crystal; functional; computed band gap [eV]
MgFeSiO4 olivine; r2SCAN+U; 3.33